FeSc6Sb2 in No. 189 by r²SCAN -> mean spins by Hirshfeld partitioning (Fe) 2.18 μB